Computed values

At the r²SCAN+SOC level, the (110) surface of Ca2MgAu (P4/mmm) (10.2 Å film) shows a vacuum work function of 2.8 eV.
At the DFT-r2SCAN level, Va_Sr (q = 0) in CoRhSi2Sr2 (P-4m2) (24-atom simulation cell) shows an average outward displacement of the defect's nearest neighbors of -0.003 Å and a maximum atomic displacement in the host lattice of 0.037 Å.